{"compound": "amorphous Si74O9H17 (at.%, mass density 2.351 g cm⁻³)", "method": "r2SCAN+rVV10", "remark": "a learned potential made the glass", "Young modulus [GPa]": 100, "average coordination number": 3.79, "average distance between bonded atoms [Å]": 2.243, "ΔE_form [eV per atom]": -0.152, "pressure (p) [GPa]": 4.5}
{"compound": "amorphous As33Te67 (at.%)", "method": "r2SCAN with HSE06's shift", "remark": "a learned potential made the glass", "refractive index (1550 nm)": 4.596}
{"compound": "amorphous (In2O3)0.835(SiO2)0.165", "method": "DFT-r2SCAN", "remark": "a learned potential made the glass", "static k value": 15.7}
{"compound": "amorphous Zr64La18Y11Al7 oxide", "method": "r2SCAN with HSE06's shift", "remark": "a learned potential made the glass", "calculated Tauc gap [eV]": 5.17, "refractive index (633 nm)": 2.111}
{"compound": "amorphous Si11.5As37Se51.5 (at.%)", "method": "r2SCAN+D3", "remark": "a learned potential made the glass", "energy of formation per atom [eV per atom]": -0.133}
{"compound": "amorphous Ge17Se57S20Te6", "method": "r2SCAN with HSE06's shift", "remark": "a learned potential made the glass", "refractive index (1550 nm)": 2.448}
{"compound": "amorphous Si45Sb22Te33 (at.%)", "method": "r2SCAN with HSE06's shift", "remark": "a learned potential made the glass; this method failed a lab check: Tauc gap, between like materials", "calculated Tauc gap [eV]": 0.594}
{"compound": "amorphous Ge27Te56Se17 (at.%)", "method": "r2SCAN+rVV10", "remark": "a learned potential made the glass", "density ρ [g/cm^3]": 5.108, "Young modulus [GPa]": 18.5, "average coordination number": 2.58, "average distance between bonded atoms [Å]": 2.599, "ΔE_form [eV per atom]": -0.000674}